Compound & Symmetry & Functional & Unscreened plasma frequency [eV] & Fermi-surface rms average of vF [×10⁵ m/s] & Product of resistivity and mean free path [×10⁻¹⁶ Ω m²] & Minimum plasma frequency [eV] & Plasma frequency along the direction where it is highest [eV] & Best-axis ρλ [×10⁻¹⁶ Ω m²] \\
\hline
Y5Si3 & I4/mcm & r2SCAN meta-GGA & 1.90 & 2.28 & 36.8 & 1.66 & 2.32 & 29.7 \\
Ga1 Ni2 Zn1 & P4/mmm, #123 & r2SCAN meta-GGA & 6.55 & 5.20 & 7.66 & 5.86 & 7.75 & 6.73 \\